{"formula": "Cu7 Ge1 Zn4", "sg": "P1, triclinic", "xc": "r²SCAN", "modulus of rigidity [GPa]": 43, "tensile modulus [GPa]": 117}
{"formula": "Mo2 Sc3 Si3", "sg": "P63/mcm, hexagonal", "xc": "r²SCAN", "modulus of rigidity [GPa]": 95, "tensile modulus [GPa]": 235}
{"formula": "Ag18 Bi5 Se18 W1", "sg": "P3, trigonal", "xc": "r2SCAN+rVV10", "modulus of rigidity [GPa]": 13, "tensile modulus [GPa]": 34}
{"formula": "GdNiZn", "sg": "P-62m", "xc": "r²SCAN", "modulus of rigidity [GPa]": 34, "tensile modulus [GPa]": 90}
{"formula": "B4 Ca1 F2 O6", "sg": "P-1, triclinic", "xc": "r²SCAN", "modulus of rigidity [GPa]": 27, "tensile modulus [GPa]": 70}
{"formula": "Ba1 Pd5 Si12", "sg": "C2/m, monoclinic", "xc": "r²SCAN", "modulus of rigidity [GPa]": 51, "tensile modulus [GPa]": 133}
{"formula": "NaLa(CO3)2", "sg": "Pmc21", "xc": "r²SCAN", "modulus of rigidity [GPa]": 34, "tensile modulus [GPa]": 88}
{"formula": "Au1 Ga1 K2", "sg": "P4/nmm, tetragonal", "xc": "r2SCAN+rVV10", "modulus of rigidity [GPa]": 7, "tensile modulus [GPa]": 17}
{"formula": "Al1 Sb8 Tl7", "sg": "F-43m, cubic", "xc": "r2SCAN+rVV10", "modulus of rigidity [GPa]": 18, "tensile modulus [GPa]": 46}
{"formula": "ZrNiAu", "sg": "I4mm", "xc": "r²SCAN", "modulus of rigidity [GPa]": 56, "tensile modulus [GPa]": 152}
{"formula": "Cu1 Pt2", "sg": "Pnma, orthorhombic", "xc": "r²SCAN", "modulus of rigidity [GPa]": 77, "tensile modulus [GPa]": 208}
{"formula": "In1 Sc1 Zr2", "sg": "P4/mmm, tetragonal", "xc": "PBEsol", "modulus of rigidity [GPa]": 45, "tensile modulus [GPa]": 116}